* In3AlAs4 [P-43m], Ir on Al's site, an ordered alloy: r2SCAN+rVV10 Bader charge of the Ir atom (defect charge +2) -0.21 e, Bader charge of the Ir atom (defect charge +1) -0.22 e